{"compound": "gaseous TiF(NH3)", "system": "name: amminefluorotitanium", "method": "r²SCAN-D4//ωB97X-D3(BJ)", "remark": "a ground state's spin is unsure", "electronic spin-state splitting E_doublet − E_quartet [eV]": 0.23}
{"compound": "gaseous V(O)H⁻", "system": "quartet, anion of: hydridooxovanadium", "method": "PBE0-D3(BJ)//ωB97X-D3(BJ)", "remark": "the doublet is spin-contaminated, so the true gap may differ much", "electronic spin-state splitting E_doublet − E_quartet [eV]": 0.37}
{"compound": "gaseous WH2F", "system": "name: fluorodihydridotungsten", "method": "r²SCAN-D4//ωB97X-D3(BJ)", "remark": "the doublet is spin-contaminated, so the true gap may differ much", "electronic spin-state splitting E_doublet − E_quartet [eV]": 0.42}
{"compound": "gaseous IrFCl", "system": "name: chlorofluoroiridium", "method": "B2GP-PLYP-D3(BJ)//ωB97X-D3(BJ)", "remark": "the doublet is spin-contaminated, so the true gap may differ much", "electronic spin-state splitting E_doublet − E_quartet [eV]": 0.55}
{"compound": "gaseous Co(NH2)(chd)⁻", "system": "quartet, anion of: amido(1,3-cyclohexadiene)cobalt", "method": "PBE0-D3(BJ)//ωB97X-D3(BJ)", "remark": "the doublet is spin-contaminated, so the true gap may differ much; a ground state's spin is unsure", "electronic spin-state splitting E_doublet − E_quartet [eV]": 0.00}
{"compound": "gaseous WFCl3⁻", "system": "quartet, anion of: trichlorofluorotungsten", "method": "PBE0-D3(BJ)//ωB97X-D3(BJ)", "remark": "the doublet is spin-contaminated, so the true gap may differ much", "electronic spin-state splitting E_doublet − E_quartet [eV]": 0.40}
{"compound": "gaseous WCl(NH2)⁺", "system": "quartet, cation of: amidochlorotungsten", "method": "ωB97M-V//ωB97X-D3(BJ)", "remark": "the doublet is spin-contaminated, so the true gap may differ much", "electronic spin-state splitting E_doublet − E_quartet [eV]": 0.50}
{"compound": "gaseous Ru(allyl)Br⁺", "system": "quartet, cation of: (allyl)bromoruthenium", "method": "PBE0-D3(BJ)//ωB97X-D3(BJ)", "remark": "a ground state's spin is unsure", "electronic spin-state splitting E_doublet − E_quartet [eV]": 0.15}
{"compound": "gaseous WS2⁻", "system": "quartet, anion of: tungsten disulfide", "method": "r²SCAN-D4//ωB97X-D3(BJ)", "remark": "the doublet is spin-contaminated, so the true gap may differ much", "electronic spin-state splitting E_doublet − E_quartet [eV]": 0.23}
{"compound": "gaseous Co(OMe)⁻", "system": "quartet, anion of: methoxocobalt", "method": "B2GP-PLYP-D3(BJ)//ωB97X-D3(BJ)", "remark": "the doublet is spin-contaminated, so the true gap may differ much", "electronic spin-state splitting E_doublet − E_quartet [eV]": 0.28}
{"compound": "gaseous Co(NH2)⁺", "system": "quartet, cation of: amidocobalt", "method": "B2GP-PLYP-D3(BJ)//ωB97X-D3(BJ)", "remark": "the doublet is spin-contaminated, so the true gap may differ much", "electronic spin-state splitting E_doublet − E_quartet [eV]": 0.30}
{"compound": "gaseous ZrI", "system": "name: zirconium monoiodide", "method": "r²SCAN-D4//ωB97X-D3(BJ)", "remark": "the doublet is spin-contaminated, so the true gap may differ much; a ground state's spin is unsure", "electronic spin-state splitting E_doublet − E_quartet [eV]": 0.29}
{"compound": "gaseous MoFCl3⁻", "system": "quartet, anion of: trichlorofluoromolybdenum", "method": "PBE0-D3(BJ)//ωB97X-D3(BJ)", "remark": "the doublet is spin-contaminated, so the true gap may differ much", "electronic spin-state splitting E_doublet − E_quartet [eV]": 0.50}
{"compound": "gaseous Rh(OH)⁺", "system": "quartet, cation of: hydroxorhodium", "method": "B2GP-PLYP-D3(BJ)//ωB97X-D3(BJ)", "remark": "the doublet is spin-contaminated, so the true gap may differ much; a ground state's spin is unsure", "electronic spin-state splitting E_doublet − E_quartet [eV]": 0.08}
{"compound": "gaseous Nb(NtBu)Cl⁻", "system": "quartet, anion of: (tert-butylimido)chloroniobium", "method": "ωB97M-V//ωB97X-D3(BJ)", "remark": "the doublet is spin-contaminated, so the true gap may differ much; a ground state's spin is unsure", "electronic spin-state splitting E_doublet − E_quartet [eV]": 0.14}
{"compound": "gaseous RhCl⁺", "system": "quartet, cation of: rhodium monochloride", "method": "r²SCAN-D4//ωB97X-D3(BJ)", "remark": "the doublet is spin-contaminated, so the true gap may differ much", "electronic spin-state splitting E_doublet − E_quartet [eV]": 0.44}
{"compound": "gaseous MoF(NH2)⁺", "system": "quartet, cation of: amidofluoromolybdenum", "method": "B2GP-PLYP-D3(BJ)//ωB97X-D3(BJ)", "remark": "the doublet is spin-contaminated, so the true gap may differ much", "electronic spin-state splitting E_doublet − E_quartet [eV]": 0.56}
{"compound": "gaseous Mo(EtCp)(NO)⁻", "system": "quartet, anion of: (ethylcyclopentadienyl)(nitrosyl)molybdenum", "method": "r²SCAN-D4//ωB97X-D3(BJ)", "remark": "the doublet is spin-contaminated, so the true gap may differ much", "electronic spin-state splitting E_doublet − E_quartet [eV]": 0.32}
{"compound": "gaseous FeCl2(CO)2⁻", "system": "quartet, anion of: dicarbonyldichloroiron", "method": "ωB97M-V//ωB97X-D3(BJ)", "electronic spin-state splitting E_doublet − E_quartet [eV]": 0.47}
{"compound": "gaseous CoBr⁻", "system": "quartet, anion of: cobalt monobromide", "method": "PBE0-D3(BJ)//ωB97X-D3(BJ)", "remark": "the doublet is spin-contaminated, so the true gap may differ much; a ground state's spin is unsure", "electronic spin-state splitting E_doublet − E_quartet [eV]": 0.39}
{"compound": "gaseous PdCl2⁺", "system": "quartet, cation of: palladium dichloride", "method": "PBE0-D3(BJ)//ωB97X-D3(BJ)", "remark": "the doublet is spin-contaminated, so the true gap may differ much", "electronic spin-state splitting E_doublet − E_quartet [eV]": 0.31}
{"compound": "gaseous MoOCl", "system": "name: chlorooxomolybdenum", "method": "r²SCAN-D4//ωB97X-D3(BJ)", "remark": "the doublet is spin-contaminated, so the true gap may differ much", "electronic spin-state splitting E_doublet − E_quartet [eV]": 0.48}
{"compound": "gaseous W(CO)(NH3)⁻", "system": "quartet, anion of: ammine(carbonyl)tungsten", "method": "PBE0-D3(BJ)//ωB97X-D3(BJ)", "remark": "the doublet is spin-contaminated, so the true gap may differ much", "electronic spin-state splitting E_doublet − E_quartet [eV]": 0.32}
{"compound": "gaseous Ta(OMe)⁻", "system": "quartet, anion of: methoxotantalum", "method": "PBE0-D3(BJ)//ωB97X-D3(BJ)", "remark": "the doublet is spin-contaminated, so the true gap may differ much", "electronic spin-state splitting E_doublet − E_quartet [eV]": 0.32}